{"compound": "GeCu2O4", "space_group": "Fddd", "system": "Ta_{Ge}, site fraction 1/4", "method": "LAK", "remark": "not the ground state; doubtful: it includes the strain energy of another functional's geometry", "substitution energy [eV]": -3.99}
{"compound": "(1 1 0) intermetallic TaNi4Al5 surface", "space_group": "P4/mmm", "system": "8.0 Å thick film", "method": "HSE06", "remark": "doubtful", "density of states within about 0.2 eV of the Fermi level [states/eV per atom]": 0.419}